DFT results

Compound	System	Method	Remark	Result
interstitial H in amorphous InGaZnO4 of low density (5.24 g/cm³)	168-atom sample no. 3	HSE06 (relaxed in HSE06)	a learned potential made the glass; the activation energy is too high, to judge by measurements	long-range diffusion barrier relative to the most stable site, q = +1 1.27 eV
O-vacancy defect in a-In-Ga-Zn-O of metal composition In:Ga:Zn = 1:1:4 (atomic)	156-atom sample no. 5	HSE06 (relaxed in HSE06)	a learned potential made the glass; not checked against measurements; corrected for the glass's own relaxation	long-range diffusion barrier relative to the most stable site, q = +2 1.38 eV
hydrogen interstitial (H_i) in a-In-Ga-Zn-O with In:Ga:Zn = 4:2:3	168-atom sample no. 5	DD-PBE0	a learned potential made the glass; the activation energy is too high, to judge by measurements	long-range diffusion barrier relative to the most stable site, q = +1 1.57 eV
hydrogen interstitial (H_i) in a-In-Ga-Zn-O with In:Ga:Zn = 1:3:6	154-atom sample no. 2	DD-PBE0	a learned potential made the glass; the activation energy is too high, to judge by measurements	long-range diffusion barrier relative to the most stable site, q = +1 1.30 eV
interstitial H in amorphous In-Ga-Zn oxide (In:Ga:Zn = 2:3:1)	174-atom sample no. 5	DD-PBE0	a learned potential made the glass; the activation energy is too high, to judge by measurements	long-range diffusion barrier relative to the most stable site, q = +1 1.58 eV
interstitial H in amorphous Ga-Zn-O with an Ga/Zn atomic ratio of 1/2	156-atom sample no. 2	HISS	a learned potential made the glass; the activation energy is too high, to judge by measurements	long-range diffusion barrier relative to the most stable site, q = +1 1.70 eV
H_i in amorphous In₂O₃	180-atom sample no. 1	HISS	a learned potential made the glass; the activation energy is too high, to judge by measurements	long-range diffusion barrier relative to the most stable site, q = +1 1.22 eV
interstitial H in amorphous In-Ga-O with an In/Ga atomic ratio of 1/5	180-atom sample no. 1	HISS	a learned potential made the glass; the activation energy is too high, to judge by measurements	long-range diffusion barrier relative to the most stable site, q = +1 1.44 eV
an O vacancy in amorphous In-Zn oxide (In:Zn = 1:2)	156-atom sample no. 3	DD-PBE0	a learned potential made the glass; not checked against measurements	long-range diffusion barrier relative to the most stable site, q = +2 1.37 eV
O-vacancy defect in a-In-Ga-Zn-O of metal composition In:Ga:Zn = 4:1:1 (atomic)	174-atom sample no. 2	DFT-HSE06	a learned potential made the glass; not checked against measurements; the highest saddle's energy is only estimated; corrected for the glass's own relaxation	long-range diffusion barrier relative to the most stable site, q = +2 1.53 eV
interstitial H in amorphous In-Zn-O with an In/Zn atomic ratio of 1/1	162-atom sample no. 4	DFT-r2SCAN	a learned potential made the glass; the activation energy is too high, to judge by measurements; corrected for the glass's own relaxation	long-range diffusion barrier relative to the most stable site, q = +1 1.52 eV
interstitial H in amorphous In-Zn-O with an In/Zn atomic ratio of 1/5	150-atom sample no. 1	DFT-r2SCAN	a learned potential made the glass; the activation energy is too high, to judge by measurements	long-range diffusion barrier relative to the most stable site, q = +1 1.25 eV
hydrogen interstitial (H_i) in a-In-Ga-Zn-O with In:Ga:Zn = 1:1:2	162-atom sample no. 1	DFT-HSE06	a learned potential made the glass; the activation energy is too high, to judge by measurements	long-range diffusion barrier relative to the most stable site, q = +1 1.35 eV
interstitial H in amorphous In-Ga-O with an In/Ga atomic ratio of 2/1	180-atom sample no. 5	DFT-r2SCAN	a learned potential made the glass; the activation energy is too high, to judge by measurements	long-range diffusion barrier relative to the most stable site, q = +1 1.28 eV
interstitial H in amorphous In-Ga-O with an In/Ga atomic ratio of 3/1	180-atom sample no. 7	DFT-r2SCAN	a learned potential made the glass; the activation energy is too high, to judge by measurements	long-range diffusion barrier relative to the most stable site, q = +1 1.27 eV
interstitial H in amorphous Ga-Zn-O with an Ga/Zn atomic ratio of 1/1	162-atom sample no. 1	HSE06 (relaxed in HSE06)	a learned potential made the glass; the activation energy is too high, to judge by measurements	long-range diffusion barrier relative to the most stable site, q = +1 1.32 eV
V_O in a-In-Zn-O (In:Zn = 2:1)	168-atom sample no. 2	DFT-HSE06	a learned potential made the glass; not checked against measurements	long-range diffusion barrier relative to the most stable site, q = +2 1.11 eV
O-vacancy defect in a-In-Ga-Zn-O of metal composition In:Ga:Zn = 3:1:2 (atomic)	168-atom sample no. 3	DFT-HSE06	a learned potential made the glass; not checked against measurements; corrected for the glass's own relaxation	long-range diffusion barrier relative to the most stable site, q = +2 1.51 eV
an O vacancy in amorphous In-Ga-Zn oxide (In:Ga:Zn = 1:4:1)	174-atom sample no. 7	HSE06 (relaxed in HSE06)	a learned potential made the glass; not checked against measurements	long-range diffusion barrier relative to the most stable site, q = +2 1.65 eV
an O vacancy in amorphous In-Ga-Zn oxide (In:Ga:Zn = 2:1:3)	162-atom sample no. 7	DFT-HSE06	a learned potential made the glass; not checked against measurements	long-range diffusion barrier relative to the most stable site, q = +2 1.49 eV
O-vacancy defect in a-In-Ga-Zn-O of metal composition In:Ga:Zn = 5:1:3 (atomic)	168-atom sample no. 3	HSE06 (relaxed in HSE06)	a learned potential made the glass; not checked against measurements	long-range diffusion barrier relative to the most stable site, q = +2 1.61 eV
an O vacancy in amorphous Ga2O3	mean over samples	DD-PBE0	a learned potential made the glass; not checked against measurements	long-range diffusion barrier relative to the most stable site, q = +2 1.81 eV
O-vacancy defect in a-In-Ga-Zn-O of metal composition In:Ga:Zn = 5:1:6 (atomic)	162-atom sample no. 5	DFT-HSE06	a learned potential made the glass; not checked against measurements	long-range diffusion barrier relative to the most stable site, q = +2 1.15 eV
V_O in a-Ga-Zn-O (Ga:Zn = 1:5)	150-atom sample no. 1	HISS	a learned potential made the glass; not checked against measurements	long-range diffusion barrier relative to the most stable site, q = +2 1.58 eV
interstitial H in amorphous In-Ga-Zn oxide (In:Ga:Zn = 3:1:1)	168-atom sample no. 2	DD-PBE0	a learned potential made the glass; the activation energy is too high, to judge by measurements; the highest saddle's energy is only estimated	long-range diffusion barrier relative to the most stable site, q = +1 1.47 eV
an O vacancy in amorphous In-Ga-Zn oxide (In:Ga:Zn = 2:1:2)	161-atom sample no. 4	HSE06 (relaxed in HSE06)	a learned potential made the glass; not checked against measurements; corrected for the glass's own relaxation	long-range diffusion barrier relative to the most stable site, q = +2 1.45 eV
interstitial H in amorphous Ga-Zn-O with an Ga/Zn atomic ratio of 5/1	174-atom sample no. 7	DFT-HSE06	a learned potential made the glass; the activation energy is too high, to judge by measurements	long-range diffusion barrier relative to the most stable site, q = +1 1.20 eV
V_O in a-In-Ga-O (In:Ga = 1:2)	180-atom sample no. 7	DFT-r2SCAN	a learned potential made the glass; not checked against measurements	long-range diffusion barrier relative to the most stable site, q = +2 1.87 eV
interstitial H in amorphous In-Zn oxide (In:Zn = 1:3)	mean over samples	HSE06 (relaxed in HSE06)	a learned potential made the glass; the activation energy is too high, to judge by measurements	long-range diffusion barrier relative to the most stable site, q = +1 1.40 eV